DFT results

Crystal; Space group; observed; Theory; Remark; Result
TiCu3Zn; No. 62; -; r²SCAN; -; "shear modulus 58 GPa; Young's modulus E 154 GPa"
Zr3SiO8 (001) surface; No. 121; -; r²SCAN; about 0.4 eV less on a face of like energy; "E_vac − E_CBM (semilocal DFT) 3.40 eV; semilocal IP 7.93 eV"
Ba3CeCr2O9; No. 164; -; r²SCAN; -; "density 6.54 g/cm³; formation energy ΔE_cp relative to the most competing phases 75 meV per atom; cohesive energy of the solid 5.71 eV atom⁻¹"
Sc5Au2Sb; No. 140; -; r²SCAN; -; cell volume per atom 21.9 Å3/atom
Ga2AsSe (101) surface; No. 123; -; r²SCAN; -; surface energy 0.23 J m-2
Ti6Co7; No. 166; -; r²SCAN; -; "density 6.83 g/cm³; formation energy ΔE_cp relative to the most competing phases 152 meV per atom; cohesive energy of the solid 4.93 eV atom⁻¹; N(E_F) 0.85 per eV per atom"
LaPt2Si2; No. 139; LaPt2Si2 (CaBe2Ge2 type, P4/nmm): band gap = 0 eV (a metal, no gap); r²SCAN; -; calculated energy band gap 0.00 eV
Ra4Ti3O10; No. 42; -; r²SCAN; -; "density 7.84 g/cm³; formation energy ΔE_cp relative to the most competing phases 20 meV per atom; cohesive energy of the solid 6.06 eV atom⁻¹"